Calculated properties

PBE+D3(BJ) gives IrCuAs2I2 (P21/c) (at 2 GPa) a longest Ir bond length in the first coordination shell of 2.591 Å and a ΔV/V0 of -2.709 %.
r2SCAN gives orthorhombic RuIrO4 (Cmmm, no. 65) (biaxially strained by -2.4% in the (010) plane) (remark: doubtful) a longest Ir bond length in the first coordination shell of 1.975 Å.